First-principles data

Within DFT (r2SCAN), a perfect crystal of bcc Mo (T = 0 K, pulled ⊥ (111), fixed transverse lattice, no shear, minimal cell (no slip possible), σ > 0 in tension) is found to have a tensile stress at 18% strain of 38.2 GPa, a tensile stress at 21% strain of 40.7 GPa, a tensile stress at 24% strain of 42.6 GPa, a tensile stress at 27% strain of 44.2 GPa, a tensile stress at 30% strain of 45.1 GPa and a tensile stress at 33% strain of 45.2 GPa. Within RPBE, interstitial B at the Σ7 (321)[-111] symmetric tilt grain boundary in bcc W (boundary area 0.38 nm² per boron atom, laterally clamped tension normal to the boundary at 0 K, bicrystal with 60 sites, least width 5.5 Å, boundary spacing 13 Å, clean bicrystal length as gauge length, tension counted positive) (remark: not fully relaxed) is found to have a tensile stress at 16.5% strain of 22.4 GPa and a tensile stress at 18% strain of 23.5 GPa. the Σ3 (111)[1-10] symmetric tilt grain boundary in fcc Rh (loaded normal to the GB at 0 K, lateral dimensions fixed, 12-site bicrystal, minimum width 2.7 Å, GB spacing 13 Å, 450 eV cutoff, strain relative to the clean bicrystal length, tension positive) was studied in RPBE (remark: not fully relaxed), where its tensile stress at 15% strain equals 19.7 GPa. interstitial O at the Σ5 (210)[001] symmetric tilt grain boundary in fcc Cu (boundary area 0.14 nm² per oxygen atom, laterally clamped tension normal to the boundary at 0 K, bicrystal with 30 sites, least width 3.6 Å, boundary spacing 12 Å, clean bicrystal length as gauge length, tension counted positive) was studied in DFT (PBEsol), where its tensile stress at 0% strain equals -5.8 GPa, its tensile stress at 3% strain equals 1.2 GPa and its tensile stress at 6% strain equals 6.6 GPa. the Σ5 (210)[001] symmetric tilt grain boundary in fcc Al (loaded normal to the GB at 0 K, lateral dimensions fixed, 32-site bicrystal, minimum width 4.0 Å, GB spacing 15 Å, 450 eV cutoff, strain relative to the clean bicrystal length, tension positive) was studied in RPBE (remark: not fully relaxed), where its tensile stress at 24% strain equals 6.2 GPa.